Calculated properties

compound  case  theory  remark  length of the new Mg-O bond in the product [Å]
α-cristobalite SiO$_{2}$(101) surface with 4.9 single silanol groups/nm²  reaction O-H* + O-Mg(C5H5)* → (O)2Mg* + CpH (later ligand exchange; following O-H* + MgCp2 → O-Mg(C5H5)* + CpH; the grafted Mg is bonded to one O and one OH of the surface), 1.63 nm² cell  r2SCAN+rVV10  may be largely strain  1.90